Simulation summary

[GGA-PBEsol] CsTaOBrCl3 (space group P1): G_Hill = 7.13 GPa, E_VRH = 17.16 GPa, Poisson's ratio from the Hill-averaged bulk and shear moduli = 0.204, v_L (polycrystal) = 2.114 km s⁻¹, v_t (polycrystal) = 1.289 km s⁻¹
[PET-OMat-S (machine-learned potential)] ordered LiBeP0.5As0.5 (space group P-6m2): G_Hill = 36.74 GPa, E_VRH = 88.68 GPa, single-crystal elastic constant C11 = 192.3 GPa, single-crystal elastic constant C12 = 47.67 GPa, single-crystal elastic constant C13 = 15.31 GPa, single-crystal elastic constant C33 = 41.20 GPa
[PET-MAD-S 1.6 (machine-learned potential)] YRa2SbO6 (space group Fm-3m): G_Hill = 79.66 GPa, E_VRH = 196.0 GPa, Poisson's ratio from the Hill-averaged bulk and shear moduli = 0.230, v_L (polycrystal) = 5.340 km s⁻¹, v_t (polycrystal) = 3.160 km s⁻¹, elastic-constant Debye temperature T_D = 415.4 K
[PET-OMat-S (machine-learned potential)] AlGa2AgY (space group I-4m2): G_Hill = 42.77 GPa, E_VRH = 108.8 GPa, single-crystal elastic constant C11 = 124.9 GPa, single-crystal elastic constant C12 = 48.24 GPa, single-crystal elastic constant C13 = 55.73 GPa, single-crystal elastic constant C33 = 153.8 GPa
[PET-MAD-S 1.6 (machine-learned potential)] TaPt2 (space group Immm): G_Hill = 104.7 GPa, E_VRH = 271.1 GPa, Poisson's ratio from the Hill-averaged bulk and shear moduli = 0.294, v_L (polycrystal) = 4.239 km s⁻¹, v_t (polycrystal) = 2.290 km s⁻¹, elastic-constant Debye temperature T_D = 303.1 K
[HSE] ordered CaZnSi0.5Ge0.5 (space group P-6m2): G_Hill = 45.11 GPa, E_VRH = 106.2 GPa, single-crystal elastic constant C11 = 154.6 GPa, single-crystal elastic constant C12 = 31.30 GPa, single-crystal elastic constant C13 = 25.02 GPa, single-crystal elastic constant C33 = 64.81 GPa
[GGA-PBEsol] ZrNiSi4 (space group R-3m): G_Hill = 75.70 GPa, E_VRH = 192.7 GPa, single-crystal elastic constant C11 = 222.5 GPa, single-crystal elastic constant C12 = 106.1 GPa, single-crystal elastic constant C13 = 80.67 GPa, single-crystal elastic constant C33 = 297.1 GPa
[GGA-PBEsol] ordered Mg0.125Cd0.25Zn0.625Te (space group P3m1): G_Hill = 17.99 GPa, E_VRH = 47.62 GPa, single-crystal elastic constant C11 = 69.75 GPa, single-crystal elastic constant C12 = 33.84 GPa, single-crystal elastic constant C13 = 27.62 GPa
[HSE] PbIn2CaI6 (space group R3): G_Hill = 4.70 GPa, E_VRH = 12.77 GPa, single-crystal elastic constant C11 = 22.00 GPa, single-crystal elastic constant C12 = 14.20 GPa, single-crystal elastic constant C13 = 12.21 GPa, single-crystal elastic constant C33 = 17.52 GPa
[PET-OMat-S (machine-learned potential)] Al3BP3Sb (space group Amm2): G_Hill = 48.60 GPa, E_VRH = 121.7 GPa, Poisson's ratio from the Hill-averaged bulk and shear moduli = 0.252, H_V (empirical estimate) = 7.339 GPa, v_L (polycrystal) = 6.847 km s⁻¹, v_t (polycrystal) = 3.943 km s⁻¹
[GGA-PBEsol] IrSnF6 (space group R-3): G_Hill = 12.97 GPa, E_VRH = 31.20 GPa, single-crystal elastic constant C11 = 29.71 GPa, single-crystal elastic constant C12 = 1.83 GPa, single-crystal elastic constant C13 = 17.42 GPa, single-crystal elastic constant C33 = 41.75 GPa
[PET-OMAD-S (machine-learned potential)] Mo2TiSiC2 (space group P63/mmc): G_Hill = 125.2 GPa, E_VRH = 318.9 GPa, single-crystal elastic constant C11 = 363.5 GPa, single-crystal elastic constant C12 = 144.4 GPa, single-crystal elastic constant C13 = 186.6 GPa, single-crystal elastic constant C33 = 357.3 GPa
[MACE-MPA-0 (machine-learned potential)] Zn2Pd3Hf (space group P4/mmm): G_Hill = 36.07 GPa, E_VRH = 99.47 GPa, single-crystal elastic constant C11 = 151.7 GPa, single-crystal elastic constant C12 = 135.2 GPa, single-crystal elastic constant C13 = 111.5 GPa, single-crystal elastic constant C33 = 220.2 GPa
[GGA-PBEsol] SrSbH (space group R3m): G_Hill = 15.41 GPa, E_VRH = 39.53 GPa, single-crystal elastic constant C11 = 53.86 GPa, single-crystal elastic constant C12 = 18.84 GPa, single-crystal elastic constant C13 = 20.90 GPa, single-crystal elastic constant C33 = 44.35 GPa
[MACE-MPA-0 (machine-learned potential)] ordered Rb0.5K0.5O (space group C2/c): G_Hill = 10.92 GPa, E_VRH = 29.08 GPa, Γ-point frequency of the computational cell's topmost phonon branch = 789.6 cm-1, Poisson's ratio from the Hill-averaged bulk and shear moduli = 0.332, v_L (polycrystal) = 3.818 km s⁻¹, v_t (polycrystal) = 1.915 km s⁻¹
[PET-MAD-S 1.6 (machine-learned potential)] PtSbSe (space group Pmn21): G_Hill = 23.11 GPa, E_VRH = 64.03 GPa, Poisson's ratio from the Hill-averaged bulk and shear moduli = 0.385, v_L (polycrystal) = 3.585 km s⁻¹, v_t (polycrystal) = 1.549 km s⁻¹, elastic-constant Debye temperature T_D = 183.9 K
[PET-OMAD-S (machine-learned potential)] Sn3AlSr (space group I4mm) (remark: doubtful: this method may have relaxed the cell to another structure than the given one): G_Hill = 11.31 GPa, E_VRH = 31.32 GPa
[PET-OMat-S (machine-learned potential)] Nb3Ru6MnFe2 (space group Immm): G_Hill = 85.25 GPa, E_VRH = 227.1 GPa, Γ-point frequency of the computational cell's topmost phonon branch = 235.7 cm-1, E_mix (ref. NbRu2Fe and NbRu2Mn, both Fm-3m) = 0.018 meV per atom, Poisson's ratio from the Hill-averaged bulk and shear moduli = 0.332, v_L (polycrystal) = 5.883 km s⁻¹
[PET-OMAD-S+D3(BJ) (machine-learned potential)] HfSe5 (space group Cmcm): G_Hill = 19.44 GPa, E_VRH = 49.87 GPa, Γ-point frequency of the computational cell's topmost phonon branch = 283.5 cm-1, Poisson's ratio from the Hill-averaged bulk and shear moduli = 0.283
[MACE-MPA-0 (machine-learned potential)] ordered Mg0.2Hg0.6Zn0.2S (space group R3m): G_Hill = 17.40 GPa, E_VRH = 47.00 GPa, single-crystal elastic constant C11 = 78.92 GPa, single-crystal elastic constant C12 = 38.52 GPa, single-crystal elastic constant C13 = 36.37 GPa, single-crystal elastic constant C33 = 92.32 GPa
[PET-OMAD-S (machine-learned potential)] Mn (space group Fm-3m): G_Hill = 79.55 GPa, E_VRH = 217.8 GPa, single-crystal elastic constant C11 = 319.1 GPa, single-crystal elastic constant C12 = 256.5 GPa, single-crystal elastic constant C44 = 145.7 GPa, Γ-point frequency of the computational cell's topmost phonon branch = 243.0 cm-1 [experimental value: Mn (I-43m): shear modulus 76 GPa, Young's modulus 191 GPa (293 K, annealed)]
[GGA-PBEsol] HfSr2Te4 (space group Pbam): G_Hill = 18.64 GPa, E_VRH = 47.83 GPa, Poisson's ratio from the Hill-averaged bulk and shear moduli = 0.283, v_L (polycrystal) = 3.179 km s⁻¹, v_t (polycrystal) = 1.748 km s⁻¹
[GGA-PBEsol] Cd2Hg5Te7 (space group R3m): G_Hill = 14.00 GPa, E_VRH = 37.77 GPa, single-crystal elastic constant C11 = 64.94 GPa, single-crystal elastic constant C12 = 32.68 GPa, single-crystal elastic constant C13 = 28.07 GPa, single-crystal elastic constant C33 = 68.63 GPa
[GGA-PBEsol] ordered Cd0.2Hg0.8Se (space group Imm2): G_Hill = 14.48 GPa, E_VRH = 39.72 GPa, Poisson's ratio from the Hill-averaged bulk and shear moduli = 0.372, v_L (polycrystal) = 3.058 km s⁻¹, v_t (polycrystal) = 1.383 km s⁻¹, elastic-constant Debye temperature T_D = 151.6 K
[PET-OMat-S+D3(BJ) (machine-learned potential)] Cs2SiCl5Br (space group I4mm): G_Hill = 6.16 GPa, E_VRH = 15.88 GPa, single-crystal elastic constant C11 = 21.92 GPa, single-crystal elastic constant C12 = 7.10 GPa, single-crystal elastic constant C13 = 9.50 GPa, single-crystal elastic constant C33 = 17.01 GPa
[PET-OMAD-S (machine-learned potential)] Bi3Cs3SeS5 (space group Cm): G_Hill = 19.09 GPa, E_VRH = 48.77 GPa, Γ-point frequency of the computational cell's topmost phonon branch = 236.6 cm-1, E_mix (ref. CsBiSe2 and CsBiS2, both R3m) = 1.152 meV per atom, Poisson's ratio from the Hill-averaged bulk and shear moduli = 0.277, v_L (polycrystal) = 3.268 km s⁻¹
[GGA-PBEsol] InNaRb2I4 (space group P2/m): G_Hill = 6.10 GPa, E_VRH = 15.98 GPa, Poisson's ratio from the Hill-averaged bulk and shear moduli = 0.310, v_L (polycrystal) = 2.351 km s⁻¹, v_t (polycrystal) = 1.234 km s⁻¹
[vdW-DF3-opt2] ordered MgTe0.25S0.75 (space group P-43m): G_Hill = 16.98 GPa, E_VRH = 45.77 GPa, Γ-point frequency of the computational cell's topmost phonon branch = 336.0 cm-1, E_mix (ref. MgTe and MgS, both F-43m) = 43.89 meV per atom, Poisson's ratio from the Hill-averaged bulk and shear moduli = 0.348, v_L (polycrystal) = 5.245 km s⁻¹
[Stillinger-Weber (force field)] Hg3Zn2Te5 (space group R3m): G_Hill = 16.75 GPa, E_VRH = 44.94 GPa, single-crystal elastic constant C11 = 75.63 GPa, single-crystal elastic constant C12 = 37.32 GPa, single-crystal elastic constant C13 = 32.56 GPa, single-crystal elastic constant C33 = 69.57 GPa
[PET-OMAD-S (machine-learned potential)] HgZrS2 (space group R-3m): G_Hill = 15.42 GPa, E_VRH = 38.46 GPa, single-crystal elastic constant C11 = 90.70 GPa, single-crystal elastic constant C12 = 17.08 GPa, single-crystal elastic constant C13 = 4.03 GPa, single-crystal elastic constant C33 = 30.95 GPa
[PET-OMat-S (machine-learned potential)] PtIn4 (space group Pm-3m): G_Hill = 8.97 GPa, E_VRH = 25.30 GPa, single-crystal elastic constant C11 = 96.59 GPa, single-crystal elastic constant C12 = 21.75 GPa, single-crystal elastic constant C44 = 1.34 GPa, Poisson's ratio from the Hill-averaged bulk and shear moduli = 0.410
[PET-MAD-S 1.6 (machine-learned potential)] Sc2HfIr2 (space group P-3m1): G_Hill = 46.00 GPa, E_VRH = 123.2 GPa, single-crystal elastic constant C11 = 200.6 GPa, single-crystal elastic constant C12 = 98.95 GPa, single-crystal elastic constant C13 = 100.7 GPa, single-crystal elastic constant C33 = 157.3 GPa